Calculated properties

gas-phase reaction [GaMe2(NMe2)]2 → 2 GaMe2(NMe2) by a collision-limit estimate on ωB97M(2)//PBE0-D3(BJ) (remark: not checked against measurements) -> maximum possible log10 k∞ at 200 °C, k∞ in s⁻¹ -0.4, maximum possible log10 k∞ at 300 °C, k∞ in s⁻¹ 3.1, maximum possible log10 k∞ at 400 °C, k∞ in s⁻¹ 5.5
gas-phase reaction Ti(NMe2)3(OiPr) → Ti(NMe2)2(OiPr) + NMe2 by a collision-limit estimate on PBE0-D3(BJ) (remark: not checked against measurements) -> maximum possible log10 k∞ at 200 °C, k∞ in s⁻¹ -13.7, maximum possible log10 k∞ at 300 °C, k∞ in s⁻¹ -7.7, maximum possible log10 k∞ at 400 °C, k∞ in s⁻¹ -3.6
gas-phase reaction SiCl3(Me-amd) → SiCl3 + Me-amd, Me-amd: N,N'-dimethylacetamidinato by a collision-limit estimate on CCSD(T)//PBE0-D3(BJ) (remark: not checked against measurements; the program warned about an electronic state) -> maximum possible log10 k∞ at 200 °C, k∞ in s⁻¹ -28.5, maximum possible log10 k∞ at 300 °C, k∞ in s⁻¹ -20.0, maximum possible log10 k∞ at 400 °C, k∞ in s⁻¹ -14.0
gas-phase reaction NiCl2(py) → NiCl2 + pyridine, py: pyridine by a collision-limit estimate on ωB97M(2)//PBE0-D3(BJ) (remark: not checked against measurements) -> maximum possible log10 k∞ at 200 °C, k∞ in s⁻¹ 2.1, maximum possible log10 k∞ at 300 °C, k∞ in s⁻¹ 4.8, maximum possible log10 k∞ at 400 °C, k∞ in s⁻¹ 6.6